Calculated properties

A Ga atom (bonded to 5 O at 1.90 to 2.03 Å) in amorphous InGaZnO$_4$ quenched at 270 K/ps (quenched structure 1, no defects) was studied in LAK on r2SCAN geometries (remark: such values missed their lab check; a learned potential made the glass), where its nuclear quadrupole coupling constant C_Q of ⁷¹Ga equals 8.1 MHz.